First-principles data

Q: What does HSE06+D3(BJ) give for S4 Se2 Ti2 Zr1 (P3m1, #156) (under biaxial strain of -0.5% in the (0001) plane) (remark: doubtful)?
A: The computed smallest direct gap is 0.631 eV.

Task: estimate the WC result for intermetallic HfZr3Pd2 (P4mm, #99) (pressure: 4 GPa).
Answer: average volume per atom 19 Å3/atom

Q: What does PET-OMat-S (machine-learned potential) give for the cadmium zinc sulfide Cd6ZnS7 (R3m, #160)?
A: The C44 is 15.98 GPa, the Hill-averaged Poisson ratio is 0.348, the longitudinal wave velocity of the polycrystalline aggregate is 4.189 km/s, the polycrystalline shear wave velocity is 2.025 km/s and the θD from elastic constants is 230.8 K.

Task: estimate the r2SCAN result for the calcium yttrium carbide CaYC4 (Cmmm, #65) (remark: without LO-TO splitting).
Answer: maximum zone-center phonon frequency (no LO-TO splitting) 1815 cm⁻¹